Formula	Space group	Method	Remark	Result
Na2Cu(C5O5)2·6H2O	P-1	DFT-HSE06	-	theoretical smallest direct band-gap energy Eg,dir 2.75 eV
gadolinium diiodide	R3m	DFT-HSE06	-	theoretical smallest direct band-gap energy Eg,dir 1.40 eV; theoretical band gap including spin-orbit coupling 0.66 eV
Tl2SnI4	Cmmm	DFT-HSE06	-	theoretical smallest direct band-gap energy Eg,dir 2.45 eV; theoretical band gap including spin-orbit coupling 2.05 eV; theoretical Eg^dir (with SOC) 2.22 eV
CsAlSbH	R3m	DFT-HSE06	-	theoretical smallest direct band-gap energy Eg,dir 2.48 eV; theoretical band gap including spin-orbit coupling 2.20 eV; theoretical Eg^dir (with SOC) 2.28 eV
KHgF	P4/nmm	DFT-HSE06	-	theoretical smallest direct band-gap energy Eg,dir 1.84 eV; theoretical band gap including spin-orbit coupling 1.43 eV; theoretical Eg^dir (with SOC) 1.69 eV
Cs2TlSbCl6	Fm-3m	DFT-HSE06	-	theoretical smallest direct band-gap energy Eg,dir 1.85 eV; theoretical band gap including spin-orbit coupling 1.21 eV; theoretical Eg^dir (with SOC) 1.21 eV
SnIrSe	P21/c	DFT-HSE06	-	theoretical smallest direct band-gap energy Eg,dir 1.37 eV; theoretical band gap including spin-orbit coupling 0.91 eV; theoretical Eg^dir (with SOC) 1.13 eV
ErAgP2Se6	P-31c	DFT-HSE06	4f levels left out	theoretical smallest direct band-gap energy Eg,dir 2.59 eV
AgPb2IBr4	C2/m	r2SCAN+rVV10	-	theoretical smallest direct band-gap energy Eg,dir 2.89 eV; theoretical band gap including spin-orbit coupling 2.00 eV
NaZn4As3	R-3m	DFT-HSE06	-	theoretical smallest direct band-gap energy Eg,dir 0.80 eV; theoretical band gap including spin-orbit coupling 0.67 eV
TlTaO3	P-31c	DFT-HSE06	-	theoretical smallest direct band-gap energy Eg,dir 4.06 eV; theoretical band gap including spin-orbit coupling 2.74 eV; theoretical Eg^dir (with SOC) 3.57 eV
PbIn2PaCl8	P2/m	DFT-HSE06	-	theoretical smallest direct band-gap energy Eg,dir 3.23 eV
TlNiInF6	P312	DFT-HSE06	-	theoretical smallest direct band-gap energy Eg,dir 5.46 eV; theoretical band gap including spin-orbit coupling 5.03 eV
Rb2PaBr2Cl4	I4/mmm	r2SCAN+rVV10	-	theoretical smallest direct band-gap energy Eg,dir 1.27 eV; theoretical band gap including spin-orbit coupling 1.09 eV
Ca6HfS8	Fm-3m	DFT-HSE06	-	theoretical smallest direct band-gap energy Eg,dir 3.29 eV; theoretical band gap including spin-orbit coupling 3.21 eV; theoretical Eg^dir (with SOC) 3.21 eV
Fr2Ag2HfSe4	C222	DFT-HSE06	-	theoretical smallest direct band-gap energy Eg,dir 3.02 eV; theoretical band gap including spin-orbit coupling 2.57 eV; theoretical Eg^dir (with SOC) 2.98 eV
KTlCoI4	P21/m	r2SCAN+U+rVV10	-	theoretical smallest direct band-gap energy Eg,dir 2.49 eV; theoretical band gap including spin-orbit coupling 2.24 eV
anti-Ruddlesden–Popper Ca4Bi2O	-	GW (G₀W₀@r2SCAN)	-	theoretical smallest direct band-gap energy Eg,dir 2.23 eV; quasiparticle renormalization factor Z at the VBM 0.78; renormalisation factor Z at the conduction-band minimum 0.78; theoretical band gap including spin-orbit coupling 1.47 eV; theoretical Eg^dir (with SOC) 1.73 eV
CaGdCuTeSe2	Cmcm	DFT-HSE06	-	theoretical smallest direct band-gap energy Eg,dir 1.43 eV; theoretical band gap including spin-orbit coupling 1.36 eV
La2CuScSe5	Cmc21	DFT-HSE06	-	theoretical smallest direct band-gap energy Eg,dir 1.02 eV; theoretical band gap including spin-orbit coupling 0.86 eV
Sr2ZnO2Br2	I4/mmm	DFT-HSE06	-	theoretical smallest direct band-gap energy Eg,dir 4.81 eV; theoretical band gap including spin-orbit coupling 3.25 eV
Li4NiTiO6	C2	r2SCAN+U	-	theoretical smallest direct band-gap energy Eg,dir 2.23 eV
Na3Ta3WN8	R-3m	DFT-HSE06	-	theoretical smallest direct band-gap energy Eg,dir 1.91 eV; theoretical band gap including spin-orbit coupling 1.80 eV; theoretical Eg^dir (with SOC) 1.80 eV
AlCm3S6	Cmc21	DFT-r2SCAN	-	theoretical smallest direct band-gap energy Eg,dir 2.41 eV